transition-state theory on rev-vdW-DF2//r²SCAN+rVV10 (no better than guessing on published processes) predicts that the initial uptake of MoCl5 after the inhibitor butylphosphonic acid (100 Pa; a layer with a one-molecule gap in each cell wherever it stays) on bare Mo(110) vs. AlN(0001) with θ(NH2) = 0.75 and θ(NH3) = 0.25 per top Al atom (precursor at 10 Pa) (remark: this method missed its lab check on sticking probabilities; first steps on ideal surfaces, not a film's selectivity; the limits are for a further step that takes 1 s or no time; this approach missed its lab check on selectivity) has a lower limit of log10 r_uptake(Mo(110)) − log10 r_uptake(AlN) at 250 °C of -0.6 and an upper limit of log10(R_Mo(110)/R_AlN) for uptake at 250 °C of 4.6.